Computed values

DFT-HSE06 gives a Sc_{Al} center (6-fold site) in theta-Al2O3 (1 of 24 replaced) a lattice constant a of 11.87 Å, a lattice constant b of 2.927 Å, a lattice constant c of 5.630 Å, a mean distance from the doped site to its 6 nearest neighbours of 2.070 Å and a change in volume per atom of 1.582 %. DFT-HSE06 predicts that the (11-20) surface of MnPdS2 (R-3m) (7.8 Å film) (remark: doubtful: the cells may be in different spin or electronic states, so their differences needn't come from the stated change) has a density of states within about 0.2 eV of the Fermi level of 0.195 states/eV per atom, a spin polarisation near the Fermi level of 66.34 % and a largest spin moment on one atom of 4.161 μB. DFT-HSE06 predicts that ThFe4P12 (Im-3) has a computed widest gap near the Fermi level of 1.067 eV and a computed gap between filled and empty levels of 1.067 eV. DFT-PBEsol gives K2TeI3Br (Fmm2) a formation energy of -1.1 eV per atom. rev-vdW-DF2 gives C49 ZrSi2 a density of states within about 0.4 eV of the Fermi level of 0.281 states/eV per atom. DFT-r2SCAN gives a Rh_{Ga} (q = 0) center in B2 RhGa (Pm-3m) (calculated in a cell of 32 atoms) a density of states within about 0.4 eV of the Fermi level of 0.395 states/eV per atom. EV93 predicts that the (11-20) surface of La2CoAlO6 (R-3) (5.4 Å film) has a computed band gap of 0.5 eV. DFT-r2SCAN gives Ga3BNAs3 (Cm) a volume of 18 Å³ per atom. DFT-HSE06 gives a (110) slab of Co2Pt3 (I4/mmm) (7.6-Å-thick slab) a magnetic moment of 1.2 μB per atom. DFT-HSE06 predicts that a (11-20) slab of LaYPS (R3m) (4.0-Å-thick slab) (remark: doubtful) has a density of states within about 0.2 eV of the Fermi level of 0.505 states/eV per atom. optB88-vdW predicts that P substituting for S (site 1 of 2) in a sheet of Zr3S5Te (1 in 20) (remark: doubtful) has a work function of 6.3 eV. GFN1-xTB (tight binding) gives MoSi7C8 (P3m1) an elastic constant C33 of 371.9 GPa, an elastic constant C44 of 94.91 GPa and a Poisson's ratio (Hill average) of 0.241. DFT-PBEsol gives a neutral Sr vacancy (14-fold site) in Sr3Ag2 (R-3) (30-atom cell) a density of states within about 0.4 eV of the Fermi level of 0.699 states/eV per atom. DFT-HSE06 gives a V_{Ag} (q = 0) center (site 1 of 2) in Ba4Ag2O (P21/m) (relative to the pure elements, supercell of 28 atoms) (remark: doubtful: it includes the strain energy of another functional's geometry) a formation energy of 0.4 eV. rev-vdW-DF2 gives a free-standing 2D crystal of PdZrWSe6 (Cm) (2 monolayers) a density of states within about 0.2 eV of the Fermi level of 0.269 states/eV per atom. DFT-r2SCAN gives Sn substituting for Si in K2NiF4-type Ca2SiO4 (I4/mmm) (1 in 9) a substitution energy of 4.7 eV. DFT-PBEsol gives Hf6FeNi (I4/mmm) a formation energy of -0.2 eV per atom. PET-OMat-S (machine-learned potential) predicts that MgCd2SSe2 (Immm) has a bulk modulus of 63 GPa. PET-MAD-S 1.6 (machine-learned potential) gives a Ge_{In} (q = 0) center in Sr5InGe2 (Fmmm) (relative to the pure elements, supercell of 32 atoms) a formation energy of -0.5 eV. DFT-HSE06 gives a (100) slab of D022 NbAl3 (I4/mmm) (5.7-Å-thick slab) a density of states within about 0.2 eV of the Fermi level of 0.336 states/eV per atom. PET-OMat-S (machine-learned potential) predicts that BaPb4TeS4 (Imm2) (remark: doubtful: the cell and its end members may not have kept one structure) has an energy of mixing from BaPb4Te5 and BaPb4S5 in the Immm structure of 11.23 meV/atom. DFT-PBEsol gives a Ni_{Pt} center (site 1 of 3) in Pt5Al (Cmmm) (1 of 30 replaced) a substitution energy of -0.1 eV. PBEsol+SOC gives a neutral N vacancy in K2NaCoN6O12 (Fm-3) (44-atom cell) a net spin moment of the cell of 1.001 μB, a largest spin moment on one atom of 0.404 μB and a largest orbital moment on one atom, in size of 0.000 μB. DFT-HSE06 predicts that the (100) surface of Ni5Zn2As (I4/mmm) (7.2 Å film) (remark: doubtful) has a density of states within about 0.2 eV of the Fermi level of 0.407 states/eV per atom. DFT-PBEsol gives the (100) surface of PdNi4 (C2/m) (3.6 Å film) a mean distance to the nearest neighbour of 2.398 Å, a distance between the film's outermost nuclei of 2.549 Å and a shortest distance between two atoms of 2.367 Å. DFT-PBEsol predicts that a (010) slab of CsCl2 (C2/m) (9.4-Å-thick slab) has a mean distance to the nearest neighbour of 2.696 Å, a distance between the film's outermost nuclei of 7.263 Å and a shortest distance between two atoms of 2.144 Å. HLE17 predicts that a V_{La} (q = 0) center in LaPd6Bi (P4/mmm) (calculated in a cell of 32 atoms) has a density of states within about 0.4 eV of the Fermi level of 0.376 states/eV per atom. DFT-r2SCAN predicts that IrRh3P8 (P1) has a formation energy of -0.8 eV per atom. rMS-RPBEl predicts that a neutral Hg vacancy (site 7 of 7) in Hg7Se2Te5 (Cm) (42-atom cell) has a computed gap between filled and empty levels of 0.000 eV. LAK gives Ba2Mg6Si3 (P-62m) a density of states within about 0.4 eV of the Fermi level of 0.338 states/eV per atom. DFT-r2SCAN predicts that Si substituting for Al (site 3 of 3) in GaAl6N7 (Imm2) (8.33% Si) (remark: doubtful) has a net spin moment of the cell of 0.343 μB and a largest spin moment on one atom of 0.012 μB. DFT-r2SCAN gives a Vac_{V} (q = 0) center in Ta2V3Ni (R-3m) (calculated in a cell of 24 atoms) a density of states within about 0.4 eV of the Fermi level of 1.087 states/eV per atom.